Simulation summary

1. trigonal Hf4S9TeV (P3m1), lattice fixed to that of Hf4ZrS9Te: rev-vdW-DF2 magnetic moment per atom 0.07 μB/atom
2. defect chalcopyrite cadmium thioaluminate (I-4): DFT-r2SCAN a-axis length 5.595 Å, c-axis length 10.15 Å, ρ 3.080 g/cm^3, mean nearest-neighbour distance 2.297 Å; vs experimental value: a = 5.564, c = 10.32 Å (defect chalcopyrite, 298 K), density = 3.06 g/cm³ (thiogallate)